First-principles data

1. delafossite AgCoO2 (R-3m, no. 166): TASK calculated band gap 1.08 eV